Simulation summary

Calculations on a Cd-on-Mo substitution in Chevrel-phase Mo3Se4 (1 out of 12) with r²SCAN (remark: doubtful: the k-mesh, or the interpolation on it, may be too coarse) yield a change in volume per atom of 0.057 %.

Calculations on a Ba-on-Rb substitution in Rb2VCl4Br2 (I4/mmm) (1 out of 8) with r²SCAN (remark: doubtful: the cells may be in different spin or electronic states, so their differences needn't come from the stated change) yield a change in volume per atom of -0.621 %.

Calculations on a Ni-on-Mn substitution in CaMn4Al8 (I4/mmm) (Ni doping level: 25%) with r²SCAN (remark: doubtful) yield a change in volume per atom of 7.016 %.

With r²SCAN, we obtain for a Pb-on-Ba substitution in BaHgSnS4 (Ama2) (1 out of 4) a change in volume per atom of -2.265 %.

With r²SCAN, we obtain for As substituting for N (next to 1 Ge, 1 Hf and 2 Si) in HfGe3Si2N8 (C2/m) (1 in 16) a change in volume per atom of 9.219 %.

With r²SCAN, we obtain for an In-on-Sn substitution (next to 3 Se and 3 Te) in Pb4Sn2SeTe5 (P3m1) (1 out of 6) (remark: doubtful: the cell may not be fully relaxed) a change in volume per atom of -0.404 %.

With r²SCAN, we obtain for Se substituting for Te (next to 6 Te) in PbTe3 (P4/nmm) (1 in 24) a change in volume per atom of -0.532 %.

With r²SCAN, we obtain for a Ga-on-Fe substitution in FeIrO4 (I4_1md) (1 out of 4) (remark: doubtful: the cells may be in different spin or electronic states, so their differences needn't come from the stated change) a change in volume per atom of 3.225 %.

With r²SCAN, we obtain for a P-on-Mg substitution in MgCu2O3 (Pmmn) (P doping level: 25%) (remark: doubtful) a change in volume per atom of -1.829 %.

Calculations on a Mo-on-Ge substitution (next to 3 Co and 6 Ti) in TiCoGe (P31m) (1 out of 9) with r²SCAN (remark: doubtful: the reference from which the result counts may be unsound) yield a change in volume per atom of 0.506 %.

With r²SCAN, we obtain for Cu substituting for Ru in Ba3CaRu2O9 (P-3m1) (25% Cu) (remark: doubtful: two programs disagree under PBEsol) a change in volume per atom of 1.693 %.

With r²SCAN, we obtain for a substitutional Nb impurity in hcp Ag (P6_3/mmc) (Nb doping level: 4.17%) (remark: doubtful: the differences between the cells may be largely numerical noise or rounding) a change in volume per atom of 0.052 %.